Relaxed structures from a DFT study of S on P's site at the Ga core of the 30° Shockley partial in GaP (F-43m)

They can include metastable forms and reference structures, such as a clean host or a free molecule. Learned potentials proposed many of the starting structures, and made any amorphous part.

The defect in the dipole's cell (Ga288P287S, charge +1), relaxed in r2SCAN:
576
Lattice="20.6184 -18.908 0.9328 19.5518 18.908 -0.8187 0 0 15.4207" pbc="T T T"
P 12.015 9.044 -0.344
Ga 27.617 9.832 -0.276
P 16.533 5.896 -0.175
Ga 25.432 6.677 -0.199
P 18.739 9.033 -0.156
P 25.409 9.032 -0.2
Ga 14.259 9.822 -0.224
Ga 20.965 9.815 -0.15
P 14.286 12.19 -0.199
P 21.07 2.741 -0.066
Ga 16.598 3.54 -0.11
Ga 23.284 3.531 -0.092
P 23.22 5.888 -0.144
Ga 18.764 6.675 -0.143
P 20.968 12.175 -0.117
Ga 16.529 12.967 -0.126
Ga 23.188 12.959 -0.144
P 23.211 15.318 -0.071
Ga 21.179 0.383 0.045
P 16.593 15.33 -0.043
Ga 18.835 16.131 -0.018
P 12.472 -0.442 0.141
Ga 14.627 0.397 0.053
Ga 25.829 -2.75 0.23
Ga 12.494 -2.807 0.278
P 28.168 -6.672 0.388
P 30.423 -3.451 0.386
Ga 10.316 -6.057 0.451
Ga 30.408 -5.843 0.481
P 10.346 -3.744 0.457
P 8.07 -6.737 0.572
Ga 5.863 -2.79 0.689
Ga 32.684 -2.705 0.824
P 5.907 -0.413 0.824
Ga 3.758 0.423 0.929
P 39.643 -0.407 1.06
Ga 37.442 0.395 1.118
P 32.863 -0.337 1.225
P 4.058 2.772 1.156
Ga 6.329 3.542 1.22
P 6.384 5.904 1.319
Ga 33.239 3.63 1.429
P 33.19 5.963 1.474
Ga 8.639 6.66 1.5
P 9.214 -0.603 1.617
P 10.985 2.697 1.625
S 30.951 2.916 1.617
Ga 28.743 6.739 1.61
P 28.743 9.079 1.633
Ga 10.894 9.856 1.559
Ga 13.213 3.53 1.733
P 13.161 5.892 1.658
P 26.552 5.907 1.723
Ga 15.4 6.677 1.738
P 15.385 9.04 1.717
Ga 24.297 9.813 1.737
P 17.724 2.747 1.841
P 24.404 2.745 1.84
Ga 19.947 3.53 1.85
Ga 26.602 3.551 1.775
P 19.883 5.888 1.793
Ga 22.104 6.672 1.784
P 22.078 9.03 1.774
Ga 17.621 9.82 1.769
P 17.636 12.182 1.803
P 24.294 12.169 1.766
Ga 19.867 12.968 1.822
P 28.883 -0.386 1.875
Ga 24.532 0.385 1.936
P 19.918 15.33 1.902
Ga 22.145 16.129 1.885
P 15.65 -0.4 2.034
P 22.323 -0.405 1.973
Ga 11.306 0.374 1.995
Ga 17.861 0.392 1.991
P 18.009 -16.143 2.121
Ga 20.236 -15.343 2.089
P 20.234 -3.545 2.108
Ga 15.778 -2.757 2.133
Ga 22.457 -2.762 2.11
P 20.297 -12.982 2.164
Ga 15.872 -12.18 2.22
Ga 22.53 -12.196 2.175
P 15.865 -9.826 2.244
P 22.551 -9.834 2.202
Ga 24.788 -9.053 2.246
Ga 18.09 -9.044 2.203
P 18.067 -6.686 2.187
P 24.78 -6.689 2.22
Ga 20.291 -5.903 2.172
P 13.573 -3.561 2.222
P 26.976 -3.533 2.201
Ga 29.209 -2.718 2.24
Ga 13.613 -5.919 2.263
Ga 27.017 -5.899 2.29
Ga 9.19 -2.89 2.309
Ga 30.946 0.577 2.298
P 29.279 -9.866 2.392
Ga 11.419 -9.07 2.371
P 11.405 -6.723 2.399
P 31.534 -6.669 2.442
Ga 6.956 -5.96 2.512
Ga 33.785 -5.912 2.649
P 6.974 -3.609 2.563
Ga 7.214 0.39 2.631
P 33.837 -3.544 2.731
Ga 36.106 -2.781 2.825
P 2.732 -0.409 2.862
Ga 0.535 0.403 2.918
P 36.339 -0.42 3.028
Ga 34.148 0.351 3.125
P 7.499 2.709 3.135
P 34.23 2.747 3.329
Ga 32.103 6.73 3.434
Ga 9.779 3.444 3.478
P 9.774 5.834 3.459
P 29.863 6.02 3.527
P 12.015 9.042 3.512
Ga 29.832 3.714 3.639
Ga 12.013 6.662 3.561
Ga 14.257 9.827 3.632
Ga 27.628 9.837 3.579
P 14.35 2.742 3.703
P 27.711 2.743 3.69
Ga 16.588 3.529 3.749
P 16.527 5.889 3.682
P 23.226 5.891 3.709
Ga 18.76 6.672 3.713
Ga 25.438 6.687 3.66
P 18.74 9.032 3.699
P 25.415 9.042 3.654
Ga 20.967 9.818 3.705
P 14.277 12.197 3.658
P 20.979 12.18 3.737
Ga 16.521 12.969 3.733
Ga 23.203 12.969 3.711
Ga 27.793 0.356 3.827
P 21.075 2.743 3.786
Ga 23.286 3.533 3.763
P 16.575 15.331 3.822
P 23.256 15.334 3.781
Ga 18.814 16.129 3.842
P 19.004 -0.402 3.911
P 25.6 -0.41 3.904
Ga 14.474 0.392 3.932
Ga 21.209 0.386 3.892
P 21.331 -16.138 4.011
Ga 23.571 -15.34 4.023
Ga 19.115 -2.759 4.026
P 12.231 -0.418 4.039
Ga 16.903 -15.345 4.06
P 16.96 -12.983 4.133
P 23.641 -12.98 4.106
Ga 19.187 -12.194 4.099
P 19.199 -9.833 4.128
Ga 21.429 -9.049 4.126
P 21.411 -6.689 4.108
Ga 16.955 -5.905 4.116
Ga 23.643 -5.911 4.133
P 23.587 -3.552 4.061
P 16.902 -3.548 4.057
Ga 12.44 -2.771 4.138
Ga 25.815 -2.762 4.096
Ga 25.884 -12.201 4.17
P 25.916 -9.833 4.187
Ga 14.762 -9.048 4.185
P 14.739 -6.695 4.175
P 28.172 -6.669 4.243
P 30.442 -3.448 4.24
P 12.546 -9.841 4.267
Ga 28.16 -9.049 4.293
Ga 10.26 -5.9 4.316
Ga 30.413 -5.841 4.333
P 10.222 -3.51 4.327
P 8.061 -6.719 4.427
Ga 5.935 -2.79 4.538
P 6.186 -0.423 4.634
Ga 32.731 -2.742 4.669
Ga 3.94 0.396 4.751
Ga 31.012 0.632 4.772
P 39.578 -0.409 4.932
Ga 37.38 0.397 5.003
P 4.088 2.759 5.001
P 33.059 -0.414 5.075
Ga 6.346 3.53 5.06
P 6.394 5.897 5.163
Ga 33.198 3.627 5.287
P 33.212 5.966 5.338
Ga 8.644 6.66 5.348
P 31.003 2.875 5.446
Ga 10.894 9.858 5.413
P 10.943 2.672 5.505
P 13.15 5.875 5.518
Ga 28.749 6.736 5.495
P 28.744 9.077 5.492
Ga 13.193 3.506 5.598
Ga 26.599 3.547 5.622
P 19.885 5.888 5.646
P 26.553 5.905 5.578
Ga 15.392 6.668 5.593
Ga 22.106 6.67 5.638
P 15.382 9.033 5.569
P 22.077 9.027 5.629
Ga 17.619 9.815 5.623
Ga 24.296 9.809 5.594
P 24.288 12.163 5.627
P 29.06 -0.345 5.726
P 17.729 2.747 5.692
P 24.398 2.745 5.695
Ga 19.951 3.53 5.704
P 17.638 12.177 5.654
Ga 19.869 12.967 5.672
P 19.924 15.33 5.747
Ga 22.151 16.135 5.724
P 15.672 -0.405 5.83
P 22.3 -0.407 5.844
Ga 17.876 0.392 5.812
Ga 24.501 0.385 5.82
Ga 20.22 -15.341 5.945
P 17.988 -16.141 5.976
P 20.29 -12.981 6.02
Ga 22.524 -12.19 6.031
P 18.067 -6.683 6.048
Ga 20.291 -5.903 6.031
P 13.576 -3.566 6.044
P 20.23 -3.545 5.969
Ga 15.78 -2.762 5.972
Ga 22.453 -2.764 5.97
Ga 11.175 0.365 6.045
Ga 15.877 -12.171 6.078
P 15.871 -9.819 6.105
P 22.55 -9.829 6.058
Ga 18.093 -9.04 6.061
Ga 24.789 -9.048 6.103
P 24.786 -6.683 6.075
Ga 13.618 -5.923 6.103
Ga 27.025 -5.889 6.144
P 26.996 -3.52 6.053
Ga 29.236 -2.688 6.091
P 29.281 -9.867 6.245
Ga 11.419 -9.075 6.196
P 11.408 -6.729 6.19
P 31.53 -6.668 6.3
Ga 6.95 -5.972 6.38
Ga 9.157 -2.887 6.377
Ga 33.781 -5.913 6.516
P 6.95 -3.625 6.457
P 33.827 -3.547 6.614
Ga 36.089 -2.77 6.693
P 2.763 -0.402 6.651
Ga 0.56 0.403 6.724
Ga 7.082 0.408 6.686
P 36.268 -0.404 6.925
P 7.46 2.737 7.012
P 9.155 -0.596 7.063
Ga 34.062 0.42 7.052
P 34.238 2.786 7.194
Ga 9.756 3.464 7.347
P 9.765 5.847 7.317
Ga 32.09 6.736 7.285
Ga 29.882 3.604 7.406
P 29.875 5.956 7.388
Ga 12.009 6.665 7.417
P 12.014 9.044 7.366
Ga 27.62 9.827 7.435
P 27.708 2.772 7.545
P 16.533 5.897 7.536
Ga 25.437 6.674 7.517
P 25.411 9.029 7.51
Ga 14.259 9.821 7.487
P 14.286 12.188 7.511
Ga 27.875 0.419 7.624
P 14.374 2.742 7.556
P 21.071 2.741 7.644
Ga 16.599 3.54 7.601
Ga 23.285 3.53 7.621
P 23.222 5.887 7.566
Ga 18.764 6.674 7.568
P 18.739 9.033 7.554
Ga 20.965 9.815 7.561
P 20.968 12.175 7.594
Ga 16.528 12.968 7.584
Ga 23.188 12.959 7.567
P 23.211 15.318 7.639
P 25.665 -0.396 7.73
P 16.592 15.33 7.667
Ga 18.834 16.132 7.693
P 18.965 -0.4 7.774
Ga 14.627 0.397 7.763
Ga 21.178 0.383 7.756
P 21.336 -16.139 7.854
Ga 16.907 -15.341 7.929
Ga 23.578 -15.344 7.865
P 16.885 -3.542 7.914
P 23.597 -3.544 7.913
Ga 19.102 -2.757 7.883
Ga 25.827 -2.751 7.942
P 12.472 -0.442 7.851
P 16.964 -12.979 7.992
P 23.643 -12.983 7.952
Ga 19.188 -12.191 7.958
Ga 25.889 -12.211 8.018
P 19.204 -9.831 7.984
P 25.916 -9.841 8.04
Ga 14.751 -9.043 8.041
Ga 21.432 -9.047 7.983
P 14.724 -6.687 8.033
P 21.417 -6.687 7.963
Ga 16.944 -5.901 7.973
Ga 23.649 -5.905 7.987
Ga 12.494 -2.807 7.988
P 12.528 -9.819 8.124
Ga 28.159 -9.053 8.147
P 28.168 -6.673 8.099
P 30.427 -3.452 8.1
Ga 10.316 -6.058 8.162
Ga 30.408 -5.842 8.191
P 10.347 -3.744 8.167
P 8.071 -6.741 8.281
Ga 5.863 -2.791 8.4
Ga 32.694 -2.706 8.536
P 5.906 -0.414 8.534
Ga 3.758 0.423 8.64
P 39.643 -0.408 8.77
Ga 37.441 0.395 8.829
P 32.868 -0.357 8.939
P 4.056 2.772 8.866
Ga 6.327 3.542 8.93
P 6.384 5.904 9.029
Ga 33.167 3.609 9.152
P 33.203 5.956 9.188
Ga 8.639 6.66 9.21
P 9.214 -0.603 9.327
P 10.985 2.696 9.335
P 30.957 2.887 9.329
Ga 28.755 6.733 9.325
P 28.744 9.076 9.343
Ga 10.894 9.856 9.269
Ga 13.213 3.53 9.443
P 13.161 5.892 9.369
P 26.559 5.902 9.435
Ga 15.4 6.677 9.449
P 15.385 9.04 9.428
Ga 24.299 9.811 9.447
Ga 26.61 3.541 9.49
P 19.885 5.888 9.503
Ga 22.107 6.671 9.495
P 22.079 9.029 9.484
Ga 17.621 9.82 9.48
P 17.636 12.182 9.514
P 24.295 12.168 9.476
Ga 19.867 12.968 9.532
P 28.889 -0.394 9.591
Ga 24.532 0.386 9.647
P 17.726 2.747 9.552
P 24.406 2.745 9.551
Ga 19.95 3.53 9.562
P 19.917 15.33 9.613
Ga 22.144 16.129 9.595
P 15.651 -0.399 9.744
P 22.322 -0.405 9.683
Ga 11.305 0.374 9.705
Ga 17.862 0.393 9.702
P 18.011 -16.143 9.831
Ga 20.235 -15.343 9.799
P 20.234 -3.544 9.818
Ga 15.779 -2.757 9.844
Ga 22.457 -2.762 9.82
P 20.297 -12.983 9.874
Ga 15.867 -12.176 9.932
Ga 22.529 -12.197 9.885
P 22.55 -9.835 9.913
Ga 18.092 -9.041 9.913
P 18.068 -6.684 9.897
P 24.778 -6.691 9.93
Ga 20.292 -5.902 9.882
P 13.573 -3.56 9.933
P 26.973 -3.539 9.91
Ga 29.204 -2.715 9.949
Ga 30.94 0.625 9.948
P 15.87 -9.823 9.955
Ga 24.787 -9.054 9.956
Ga 13.613 -5.918 9.974
Ga 27.014 -5.902 10
Ga 9.19 -2.89 10.019
P 29.279 -9.867 10.102
Ga 11.418 -9.07 10.082
P 11.405 -6.722 10.11
P 31.533 -6.67 10.153
Ga 6.957 -5.963 10.222
P 6.975 -3.611 10.273
Ga 7.214 0.39 10.341
Ga 33.785 -5.916 10.361
P 33.84 -3.551 10.443
Ga 36.105 -2.781 10.536
P 2.731 -0.409 10.572
Ga 0.534 0.403 10.628
P 36.339 -0.42 10.738
Ga 34.148 0.359 10.833
P 7.498 2.709 10.845
P 34.251 2.753 11.033
Ga 32.097 6.729 11.131
Ga 9.779 3.444 11.188
P 9.774 5.834 11.17
P 12.014 9.042 11.223
Ga 29.881 3.695 11.265
P 29.861 6.018 11.251
Ga 12.012 6.662 11.272
Ga 14.257 9.826 11.344
Ga 27.631 9.834 11.288
P 14.35 2.742 11.413
P 27.728 2.754 11.409
P 16.528 5.889 11.392
P 23.23 5.89 11.421
Ga 18.76 6.672 11.423
Ga 25.444 6.684 11.366
P 18.74 9.032 11.409
P 25.417 9.039 11.365
Ga 20.968 9.818 11.415
P 14.277 12.196 11.371
P 20.98 12.18 11.447
Ga 16.52 12.968 11.444
Ga 23.204 12.969 11.42
Ga 27.796 0.369 11.532
P 21.079 2.744 11.499
Ga 16.588 3.529 11.459
Ga 23.292 3.532 11.475
P 16.575 15.331 11.532
P 23.257 15.334 11.491
P 19.005 -0.401 11.621
P 25.603 -0.408 11.613
Ga 14.475 0.392 11.642
Ga 21.211 0.387 11.602
Ga 18.814 16.129 11.553
P 21.33 -16.138 11.722
Ga 23.571 -15.341 11.734
Ga 19.116 -2.758 11.737
P 12.231 -0.417 11.75
Ga 16.907 -15.345 11.774
P 16.964 -12.982 11.841
P 23.64 -12.981 11.816
Ga 19.188 -12.192 11.809
P 19.2 -9.831 11.838
Ga 21.429 -9.048 11.837
P 21.411 -6.688 11.819
Ga 16.956 -5.904 11.826
Ga 23.643 -5.91 11.843
P 23.587 -3.551 11.771
P 16.902 -3.547 11.767
Ga 12.44 -2.771 11.848
Ga 25.815 -2.76 11.803
Ga 25.884 -12.201 11.88
P 25.915 -9.834 11.898
Ga 14.762 -9.046 11.893
P 14.74 -6.694 11.885
P 30.441 -3.449 11.948
P 12.548 -9.84 11.977
Ga 28.16 -9.049 12.003
P 28.171 -6.67 11.953
Ga 10.26 -5.899 12.025
Ga 30.412 -5.839 12.043
P 10.222 -3.51 12.038
P 8.062 -6.721 12.138
Ga 5.935 -2.791 12.248
P 6.186 -0.424 12.344
Ga 32.731 -2.743 12.376
Ga 31.007 0.609 12.429
Ga 3.94 0.396 12.461
P 39.579 -0.409 12.643
Ga 37.38 0.397 12.71
P 4.088 2.759 12.712
P 33.059 -0.418 12.778
Ga 6.347 3.53 12.771
P 6.394 5.897 12.873
Ga 33.193 3.622 12.973
P 33.213 5.964 13.037
P 31.004 2.857 13.143
Ga 8.644 6.661 13.059
Ga 10.894 9.859 13.123
P 10.943 2.672 13.215
P 13.15 5.875 13.228
Ga 28.749 6.74 13.194
P 28.744 9.08 13.208
Ga 13.193 3.506 13.308
Ga 26.61 3.547 13.322
P 26.555 5.906 13.291
Ga 15.392 6.668 13.304
Ga 22.106 6.671 13.346
P 15.382 9.033 13.28
P 22.077 9.028 13.339
Ga 17.619 9.815 13.333
Ga 24.296 9.809 13.302
P 24.289 12.163 13.337
P 29.062 -0.348 13.431
P 17.729 2.747 13.403
P 24.407 2.746 13.412
Ga 19.951 3.53 13.413
P 19.885 5.888 13.356
P 17.639 12.177 13.365
Ga 19.869 12.967 13.382
Ga 22.151 16.134 13.434
P 15.672 -0.405 13.54
Ga 17.876 0.392 13.522
Ga 24.503 0.386 13.527
P 19.924 15.33 13.457
P 22.302 -0.406 13.555
P 17.994 -16.142 13.69
Ga 20.224 -15.341 13.659
P 20.292 -12.98 13.731
Ga 22.525 -12.19 13.742
Ga 20.291 -5.903 13.741
P 20.231 -3.545 13.679
Ga 15.781 -2.762 13.683
Ga 22.454 -2.763 13.679
Ga 15.877 -12.172 13.782
P 15.872 -9.819 13.814
P 22.55 -9.829 13.768
Ga 18.093 -9.04 13.77
Ga 24.789 -9.048 13.814
P 18.067 -6.683 13.758
P 24.785 -6.683 13.786
Ga 13.618 -5.922 13.813
P 13.576 -3.565 13.754
P 26.994 -3.522 13.761
Ga 29.23 -2.687 13.794
Ga 11.175 0.365 13.755
Ga 11.419 -9.073 13.901
P 11.408 -6.727 13.901
Ga 27.024 -5.89 13.853
P 29.281 -9.866 13.955
P 31.53 -6.667 14.01
Ga 6.95 -5.971 14.089
Ga 9.157 -2.887 14.087
Ga 33.78 -5.911 14.228
P 6.95 -3.625 14.167
P 33.825 -3.543 14.325
Ga 36.088 -2.771 14.403
P 2.764 -0.402 14.362
Ga 0.561 0.403 14.435
Ga 7.082 0.408 14.396
P 36.27 -0.404 14.637
Ga 34.063 0.412 14.744
P 7.461 2.737 14.722
P 9.156 -0.596 14.773
P 34.233 2.779 14.887
Ga 29.864 3.629 15.035
P 9.765 5.847 15.027
Ga 32.098 6.742 14.974
Ga 9.756 3.464 15.058
P 29.881 5.967 15.104
Ga 12.009 6.666 15.127
Ga 27.877 0.412 15.316
P 14.373 2.742 15.266
P 27.718 2.769 15.267
P 25.667 -0.394 15.441
P 18.965 -0.4 15.484
P 21.339 -16.139 15.567
Ga 16.912 -15.338 15.639
Ga 23.58 -15.343 15.577
P 16.885 -3.542 15.625
P 23.598 -3.543 15.624
Ga 19.102 -2.757 15.593
P 16.962 -12.978 15.699
P 23.644 -12.983 15.663
Ga 19.189 -12.191 15.668
Ga 25.89 -12.21 15.728
P 19.203 -9.831 15.693
Ga 14.752 -9.043 15.748
Ga 21.432 -9.046 15.693
P 14.725 -6.687 15.743
P 21.417 -6.686 15.674
Ga 16.944 -5.901 15.683
Ga 23.649 -5.904 15.697
P 12.528 -9.817 15.832
P 25.917 -9.84 15.751
Ga 28.16 -9.053 15.857
